Computed values

When a surface Al atom (bonded to F and 4 O; 2.0 Å below the surface's top heavy atom) of F/a-Al2O3 at 7.2 F atoms nm⁻² is calculated with r²SCAN+rVV10 (remark: one small patch, and a learned potential made the glass; the surface is metastable, as it has a lower form), the length of the Al–F bond is 1.78 Å, the shortest Al-O bond distance is 1.80 Å and the longest Al-O bond distance is 1.88 Å.